We ran r2SCAN on LiAsP2O7 (P1) (no spin) and found that its volume is 12 Å³ per atom.